Simulation summary

1. Ru (Fm-3m), (111) surface, 10.9 Å film: DFT-PBE work function 4.96 eV [experimental value: Ru (hcp, P63/mmc): work function = 4.71 eV (298 K)]
2. TaVH (Cm), (010) surface, 4.8 Å film: DFT-PBEsol work function 3.69 eV
3. TaN, (10-10) film, about 8 Å thick, with W for the outermost Ta: DFT-PBE work function 4.50 eV
4. CaLi2, (10-10) film, about 11 Å thick, with Sr for the outermost Ca: r2SCAN+SOC work function 2.55 eV
5. SrGaAl (P-6m2), (11-20) surface, 6.6 Å film: DFT-PBEsol work function 3.53 eV
6. (11-20)-oriented PdBi surface (P63/mmc), 8.5 Å thick film: DFT-PBE work function 4.17 eV
7. (100)-oriented SnAu2Te3 surface (Imm2), 4.6 Å thick film: DFT-PBEsol work function 4.80 eV
8. PdMnGe, thin (10-10)-oriented layer, with a thickness of about 10 Å: DFT-r2SCAN work function 4.45 eV
9. zirconium boride (ZrB2), thin (11-20)-oriented layer, with a thickness of about 8 Å: DFT-r2SCAN work function 3.99 eV
10. (100)-oriented B11 CuTi surface, 9.4 Å thick film: DFT (LDA) work function 3.35 eV
11. (001)-oriented orthorhombic manganese monophosphide surface, 8.8 Å thick film: MS2 work function 4.96 eV
12. alpha′-Ag3In (Pm-3m), (111) surface, 7.3 Å film: DFT-PBE work function 4.37 eV
13. ReSSe (P-3m1), 2D sheet, layer count 3: r2SCAN+rVV10 (remark: doubtful) work function 4.25 eV
14. MoCoSi, (110) film, about 8 Å thick (on the ordered crystal's own axes), with Pt for the outermost Co: DFT-PBE work function 4.79 eV
15. (010)-oriented IrTiO4 surface (Cmmm), 6.5 Å thick film: DFT-PBE work function 6.06 eV
16. (010)-oriented Al2CuAg2 surface (Immm), 7.8 Å thick film: DFT-PBEsol work function 4.18 eV
17. (0001)-oriented ZrCu2P2 surface (P-3m1), 12.2 Å thick film: revPBE work function 4.54 eV
18. (001)-oriented Sn2Ni3Au2 surface (C2/m), 10.0 Å thick film: AM05 work function 4.16 eV
19. (110)-oriented Cu2AgWTi surface (I4mm), 3.8 Å thick film: DFT-r2SCAN work function 4.12 eV
20. (10-10)-oriented Co2Rh surface (P-3m1), 9.0 Å thick film: DFT-PBEsol work function 4.43 eV
21. Ti2WSe3Te3, sheet: DFT-PBEsol (remark: doubtful) work function 4.95 eV
22. TaNbS4, sheet: DFT-PBEsol work function 6.05 eV
23. (11-20)-oriented FeCo surface (R-3m), 5.0 Å thick film: DFT-PBE work function 3.38 eV
24. TiGaSb (Fdd2), (100) surface, 3.9 Å film: DFT-PBEsol work function 4.49 eV